DFT results

Q: What does r2SCAN+rVV10 give for the reaction O-BiCl2* + Sb(SiMe3)3 → O-BiCl(Sb(SiMe3)2)* + SiMe3Cl (ligand swap with a co-reactant; following O-H* + BiCl3 → O-BiCl2* + HCl; the grafted Bi is bonded to one O of the surface) on alpha-cristobalite SiO<sub>2</sub> (101) surface, single silanol coverage 4.9 /nm² (1.63 nm² supercell)?
A: The Bader charge of the reacting Bi atom at the transition state is 1.42 e, the Bader charge of the reacting Cl atom at the transition state is -0.72 e, the Bader charge of the reacting Sb atom at the transition state is -0.45 e and the Bader charge of the reacting Si atom at the transition state is 2.66 e.